Simulation summary

evGW0@PBEsol gives rhombohedral InGaZnO4 in R3m, no. 160 a computed E_g of 3.19 eV. Experiment gives InGaZnO4 (R-3m) a band gap of 3.5 eV (single crystal). hybrid DFT (HSE06) predicts that GdCuMnGe2 in I-4m2 has a computed E_g of 0.00 eV.